Simulation summary

elpasolite Rb2KInF6
functional: r²SCAN
shear modulus: 14 GPa
Young's modulus: 38 GPa

monoclinic K5SnAs3 in P2_1/c, #14
functional: r2SCAN+rVV10
shear modulus: 10 GPa
Young's modulus: 27 GPa

orthorhombic NdNiGe3 in Cmmm, #65
functional: r2SCAN+rVV10
shear modulus: 74 GPa
Young's modulus: 181 GPa

Li2C6H4O8S2·4H2O in P-1
functional: r2SCAN+rVV10
shear modulus: 14 GPa
Young's modulus: 37 GPa